First-principles data

crystal	space group	system	method	result
Ga5P3As2	Cm	(010) surface, 7.8 Å film	DFT (PBEsol)	conduction band minimum below the vacuum level 4.17 eV
Al4PAsSb2	R3m, rhombohedral	neutral vacant Sb site (site 1 of 2), 32 atoms per supercell	DFT (r2SCAN)	maximum spin magnetic moment on a single atom 0.080 μB
La3Pt9AlB2	P-3m1, trigonal	La-site Sr (6-fold site), substituted fraction x = 1/6	DFT (PBEsol)	substitution energy E_sub 0.77 eV
omega-Ti	-	substitutional Ni dopant (14-fold site), substituted fraction x = 1/36	MACE-MPA-0 (machine-learned potential)	substitution energy E_sub 0.24 eV